DFT results

Crystal	Space group	System	Method	Remark	E_f(q = +1, EF = E_VBM) [eV]	E_f(q = 0, EF = E_VBM) [eV]	E_f(q = -1, EF = E_VBM) [eV]
cubic O₃Y₂	Ia3̄	strontium substitutional on yttrium, Wyckoff 8a (0, 0, 0), at the chemical potential limit that most favors the defect	r2SCAN with HSE06 band edges	further charges may be stable	2.22	1.79	2.82